Simulation summary

Q: What does r2SCAN+rVV10 give for monoclinic (P21/c) HfO2 with Al on 6.25% of the cation sites, Gd on 6.25% of the cation sites and compensating vacancies on 3.12% of the O sites (stress-free, one quasi-random Hf28Al2Gd2O62 cell)?
A: The effective coordination number of O is 3.2 and the mean bond length around O is 2.104 Å.

Q: What does LC-ωPBE-D3(BJ)/SMD//B3LYP-D4 give for the aqueous cleavage of the P-O bond of PO(OH)2-OSi(OH)3 (a cluster model of phosphosilicate glass) by HF (3 further explicit waters, etchant at 1 mol/L, associative path) (remark: this method missed its lab check; the change with temperature is unreliable)?
A: The log10 of the per-bond transition state theory rate in s⁻¹ at 80 °C in 1 M etchant is -5.6.

Q: What does r2SCAN meta-GGA give for substitutional Fe on the Si site at the Si core of a Lomer dislocation in silicon carbide (SiC) (F-43m) (Burgers vector 1/2⟨110⟩, line along ⟨110⟩, glide plane (001), core structure: 5/7 ring, one defect per 12.3 Å of line) (remark: this method missed its lab check in Si; the crystal between the cell's cores is strongly sheared)?
A: The dislocation binding energy for a Fermi level 0.34 eV above the valence band maximum, positive if attractive is 0.84 eV and the dislocation binding energy for a Fermi level 1.66 eV above the valence band maximum, positive if attractive is 1.01 eV.

Q: What does r2SCAN ΔSCF on r2SCAN+rVV10 geometries give for an N atom (bonded to 2 C, and to Ga of the surface) of intact adsorbed pyridine on bare (010)-oriented β-Ga2O3 surface (at a coverage of 0.73/nm²) (remark: not checked against measurements; the surface is metastable, as it has a lower form)?
A: The initial-state part of the N 1s shift (relative to N bonded to 2 C in gaseous pyridine) is 3.24 eV.

Task: estimate the DD-PBE0 on HSE06 geometries result for a vacancy–N defect pair (Vac_Y–N_O) in bixbyite yttria (charge -3, spin 1/2, on the Y site with 6 O at a mean 2.28 Å, about C1 symmetry, nucleus: O with 4 Y at 2.27 to 2.29 Å, 3.15 Å from the atom with the most spin).
Answer: isotropic ¹⁷O HFCC -1.70 MHz, ¹⁷O anisotropic hfi parameter (A∥ − a)/2 -1.13 MHz, electric quadrupole interaction constant eQV_zz/h of O-17 -0.87 MHz and atomic spin population (Voronoi partitioning) 0.005 electrons

Q: What does r2SCAN meta-GGA give for one F atom replacing one O atom in amorphous In-Ga-Zn oxide (In:Ga:Zn atomic ratio 1:1:4) (O site, first coordination shell in the undefected structure: 2 Ga (1.85, 1.85 Å) + 1 Zn (1.92 Å)) (remark: a learned potential made the glass; not checked against measurements; one site in one model)?
A: The Fermi level, counted upwards from the conduction band minimum, at which the ion takes two electrons and parts into a neutral O vacancy and a distant ion (charge +1) is 0.82 eV.

Task: estimate the CCSD(T)//ωB97X-D3(BJ) result for the gas-phase ion-pair formation e⁻ + GaMe3(NHMe2) → GaMe3⁻ + HNMe2⁺ + e⁻ (remark: not checked against measurements).
Answer: thermochemical threshold at 0 K 9.35 eV

Q: What does HSE06 hybrid DFT give for an Y dopant on a Ge site in tetragonal germania (charge +1, spin 1, about C2v symmetry, nucleus: O with 2 Ge at 1.82 Å and 1 Y at 2.11 Å, 2.88 Å from the atom with the most spin, mean of 2 alike)?
A: The oxygen-17 hyperfine interaction tensor eigenvalue closest to zero is 0.07 MHz, the ¹⁷O principal hyperfine coupling constant (middle by magnitude) is -1.11 MHz, the principal component of A(¹⁷O) with the largest absolute value is -5.62 MHz and the core-polarisation term of the isotropic ¹⁷O HFCC is 1.65 MHz.

Task: estimate the transition-state theory on HSE06-D3(BJ)//r2SCAN+rVV10 result for the reaction O-Ti(C5H5)(NMe2)2* + NH3 → O-Ti(C5H5)(NH2)(NMe2)* + HNMe2 (co-reactant's ligand exchange; following O-H* + TiCp(NMe2)3 → O-Ti(C5H5)(NMe2)2* + HNMe2; the grafted Ti is bonded to one O of the surface) on α-cristobalite SiO2(101) slab with 4.9 single Si–OH groups per square nanometer of surface (1.63 nm² surface cell) (remark: r2SCAN+rVV10 missed its lab check on barriers; a higher saddle may lie on the way).
Answer: base-10 logarithm of the forward reaction rate (s⁻¹ per vacant site) for the gaseous reactant at 1 Torr and 100 °C -4.1, base-10 logarithm of the forward reaction rate (s⁻¹ per vacant site) for the gaseous reactant at 1 Torr and 200 °C -3.0, base-10 logarithm of the forward reaction rate (s⁻¹ per vacant site) for the gaseous reactant at 1 Torr and 300 °C -2.3, base-10 logarithm of the forward reaction rate (s⁻¹ per vacant site) for the gaseous reactant at 1 Torr and 400 °C -1.7, log10 k for the surface reaction of the adsorbed reactant (k in s⁻¹, 100 °C) -2.9 and log10 k for the surface reaction of the adsorbed reactant (k in s⁻¹, 200 °C) 0.1

Q: What does r2SCAN on HSE06 geometries give for a Zr–Sr defect pair (Zr_Hf–Sr_Hf) in baddeleyite-type hafnia (charge -1, spin 1/2, about C1 symmetry, nucleus: Sr with 7 O at 2.28 to 2.48 Å, part of the defect, 2.37 Å from the atom with the most spin) (remark: the isotropic part lacks core polarization)?
A: The ⁸⁷Sr Fermi contact constant a is -22.1 MHz and the b(⁸⁷Sr) (hyperfine convention A∥ = a + 2b) is -5.88 MHz.

Q: What does r2SCAN meta-GGA give for Si2N2O/Si(001) interface with a nearby nitrogen vacancy (depth 4.3 Å from interface 1 into amorphous Si2N2O, site bonded to 3 Si, E_F at VBM(Si), relative to gas-phase N2 molecules) (remark: one site in one model; not checked against measurements)?
A: The defect formation energy in charge state +1 is 3.56 eV, the defect formation energy in charge state 0 is 3.55 eV and the defect formation energy in charge state -1 is 4.37 eV.

Task: estimate the r2SCAN meta-GGA result for Y-doped AlN (P63mc, 2.78% of Al sites substituted, 1.3×10²¹ cm⁻³) (periodic dopants in the neutral charge state, lattice vectors of the r2SCAN-relaxed undoped host, spin-orbit effects omitted) (remark: not checked against measurements).
Answer: calculated mean energy of the in-gap impurity band above the valence band maximum 0.10 eV, calculated in-gap impurity band minimum (energy above the VBM) -0.01 eV, calculated energy above the VBM of the top of the impurity band in the bandgap 0.14 eV, in-gap impurity band filling 100 %, Y contribution to the impurity band in the band gap 21 % and weight on the first coordination shell of Y of the impurity band (IB) within the bandgap 44 %